* [Hf(SO₄)₂(H₂O)₄](aq), dodecahedral, singlet, ligand bound by 4 sulfuryl O; ligand, in any protonation state: sulfate: B3LYP-D4/C-PCM with no outer waters shortest bond length from Hf to the ligand's sulfuryl O 2.167 Å, longest bond length from Hf to the ligand's sulfuryl O 2.212 Å, d_min(Hf–OH2) 2.208 Å, maximum Hf–O(water) bond length 2.274 Å